First-principles data

Task: estimate the r2SCAN on an unrelaxed geometry taken from a crystal result for gaseous Cr(C9H21OSi)4 (C9H21OSi has SMILES CC(C)(C)[Si](C)([O-])C(C)(C)C) (from the solid, SG C2/c, 2 formula units in the primitive cell, crystallographic disorder modelled as ordered).
Answer: S = 0 state energy relative to S = 1 153 kJ mol⁻¹ and S = 2 state energy relative to S = 1 312 kJ mol⁻¹